First-principles data

compound & symmetry & system & method & remark & result \\
\hline
Co$_{2}$CrGe Heusler alloy & - & (211) surface & r2SCAN+rVV10 & - & surface formation energy 2.8 J/m² \\
FeS$_{6}$Sc$_{2}$Ta & P2$_{1}$/m & - & r2SCAN+rVV10 & - & crystallographic density D$_{x}$ 4.41 g/cm³; decomposition energy (negative if stable) 63 meV atom⁻¹; atomisation energy per atom 5.55 eV/atom; N(E$_{F}$) 0.13 per eV per atom \\
Au$_{6}$Ti & Pnma & - & r2SCAN & - & cell volume per atom 17 A^3/atom \\
ZrMnP2S & Pbcm & - & r2SCAN+rVV10 & the magnetic order is undecided & maximum magnetic moment on an individual atom 3.07 μ_B; magnetization 0.41 T; abs(P(E$_{F}$)) 15 %; energy by which FM order is favored over the best competing order 2 meV per magnetic atom \\